Simulation summary

We ran transition-state theory on rev-vdW-DF2//r2SCAN+rVV10 (no better than guessing on published processes) on the initial uptake of bis(tert-butylimido)bis(dimethylamido)molybdenum after the inhibitor (dimethylamino)trimethylsilane (100 Pa; a layer with a one-molecule gap in each cell wherever it stays) on clean Mo(110) vs. amorphous SiO2 with 4.1 OH/nm² (at 10 Pa precursor) (remark: this method missed its lab check on sticking probabilities; first steps on ideal surfaces, not a film's selectivity; one patch of a glass that a learned potential made; the slab has a lower form; this approach missed its lab check on selectivity; uptake on Mo(110) may be too high; uptake on SiO2 is rough) and found that its log10(R_Mo(110)/R_SiO2) for uptake at 150 °C is 4.9 and its log10(R_Mo(110)/R_SiO2) for uptake at 250 °C is 5.6.